LiNO₂ in Imm2 by MACE-MPA-0+D3(BJ) (machine-learned potential) => ΔH_f -1.11 eV atom⁻¹; vs experiment: LiNO2 (phase not stated): formation enthalpy = -89 kcal/mol (298 K)
NaLi₆BiO₆ in R3̄m by PBE => ΔH_f -1.69 eV atom⁻¹
Fe4CoPd in Pm by PET-OMat-S (machine-learned potential) => ΔH_f 0.03 eV atom⁻¹
ScGaO3 in R32 by LDA (remark: doubtful: it includes the strain energy of another functional's geometry) => ΔH_f -2.96 eV atom⁻¹